crystal & case & functional & largest persistent d-electron local moment in the paramagnet [μ_B] & maximum instantaneous local moment of a d shell [μ_B] & quasiparticle mass enhancement \\
\hline
gamma-molybdenum monocarbide & biaxial ε∥ = +2%, (10-10) plane & PBEsol+DMFT & 0.028 & 1.708 & 1.063 \\